Calculated properties

[r2SCAN meta-GGA] HfPt5Ge (P4/mmm): net magnetic moment μ = 0.0 μB/atom
[r²SCAN+rVV10] Sm2SiO4(SeO4) (P-1): G = 56 GPa, elastic modulus = 147 GPa
[r²SCAN+rVV10] C3S2 (Cmce), (001) surface: E_vac − E_VBM = 6.0 eV
[r²SCAN+rVV10] Ga4As2O9 (Pbam): net magnetic moment μ = 0.0 μB/atom
[r²SCAN+rVV10] Bi3SbS6 (P2_1/m): formation energy = -0.4 eV atom⁻¹
[HSE06 hybrid DFT] IrAlSi (Cmce): theoretical Eg (direct) = 0.38 eV
[r²SCAN+rVV10] RbAg2TaSe4 (I222): formation energy = -0.7 eV atom⁻¹
[r2SCAN meta-GGA] Rb3AlO3 (C2/m): formation energy = -2.1 eV atom⁻¹
[r²SCAN+U] YFe2O5 (P2_1/c): maximum local magnetic moment = 3.79 μ_B, μ0M = 0.00 T
[HSE06 hybrid DFT] NbMnSi (P-62m): formation energy = -0.5 eV atom⁻¹
[r²SCAN+U] AgV2O6 (Pbcn): formation energy = -1.8 eV atom⁻¹
[HSE06 hybrid DFT] Y11AgNb3ReO28 (P1): net magnetic moment μ = 0.0 μB/atom